aminated monoclinic HfO₂(001) slab with 3.8 NH₂ and 3.8 OH per nm², both in bridge sites, C atom (in CHO2; bonded to H and 2 O) of reacted HCOOH (split into CHO2 (on Hf) and H (on N)), coverage 0.95 × 10¹⁴ cm⁻² / r2SCAN ΔSCF on r2SCAN+rVV10 geometries (remark: not checked against measurements; the surface is metastable, as it has a lower form; other products may be lower; less sure, as electrons probably drifted into a level that the hole pulls down) / shift in carbon 1s binding energy from that of carbon bonded to H and 2 O in HCOOH vapour: -2.18 eV / final-state (screening) contribution to the C 1s binding-energy shift relative to C bonded to H and 2 O in gaseous HCOOH: -2.39 eV
hydroxylated (0001) surface of α-Al₂O₃ with a bridging OH density of 15.3 nm⁻², C atom (in C4H10AlO4; bonded to 3 H and O) of the adsorbed product of the step O-AlMe(OiPr)* + O3 → O-Al(OiPr)(OOOMe)* (earlier: AlMe2(OiPr) monomer binds at O-H and loses Me as CH4), coverage 0.73 × 10¹⁴ cm⁻² / PBEsol ΔSCF on r2SCAN+rVV10 geometries (remark: not checked against measurements; the product may have lower forms) / C 1s CLS (reference: C bonded to 3 H and Al in AlMe2(OiPr) gas): 1.22 eV